Computed values

crystal; system; theory; remark; transition level above valence band of 4H-SiC (+1/0) [eV]; transition level above valence band of 4H-SiC (0/-1) [eV]
interstitial hydrogen near the interfaces of SiO2 on the polar basal faces of 4H-SiC; 0.6 Å into the amorphous SiO2 from interface 1, the Si face, (0001), of 4H-SiC against SiO2, bonded to 1 Si at charge +1, bonded to 1 Si at charge -1; r²SCAN; "one site in one model; the same calculation in HSE06 missed its lab check"; 0.85; 1.87